Ni5Pt3Pd6Al2 (C2) by HSEsol (remark: doubtful: it includes the strain energy of another functional's geometry) -> alloy formation enthalpy from the I4/mmm parent compounds Pt4Pd3Al and Ni4Pd3Al -85.00 meV atom⁻¹